Cu3GaO14V4(01-1) surface in P1, No. 1, terminated by 3 O, with Cu, O and Cu beneath by r2SCAN+U → vacuum work function 6.06 eV
monoclinic BiGaIr2S6 in P21/m, antisite Bi on the Ir sublattice, site 2e at 0.46 0.25 0.35 by r2SCAN with HSE06 band edges (remark: further charges may be stable) → E_ZPL (electron capture, initial charge +1) 1.01 eV, relaxation energy for electron capture in charge state +1 0.15 eV, average phonon energy for electron capture in charge state +1 32 meV, lower bound to the Huang-Rhys S factor for electron capture at a centre in charge state +1 4.6, classical electron capture barrier for charge state +1 1.26 eV, emission peak energy for radiative electron capture in charge state +1 0.86 eV
AuBa in Pnma, No. 62, V_Ba^{×}, Ba-rich by DFT (r2SCAN) → formation energy 2.01 eV
CuHoS2(100) surface in Pnma, No. 62, S-terminated, with Ho beneath, from the bulk band edges by hybrid DFT (HSE06) (remark: 4f levels left out) → IP 6.28 eV